Q: What does HSE give for the (100) tetragonal PdVNb6 surface (No. 139) (4.6 Å thick) (remark: doubtful)?
A: The density of states within about 0.2 eV of the Fermi level is 0.946 states/eV per atom.

Q: What does TM give for a (010) film of AuHfN (around 10 Å in thickness, indices relative to the ordered structure's axes, outermost Au exchanged for Hg)?
A: The work function is 3.89 eV.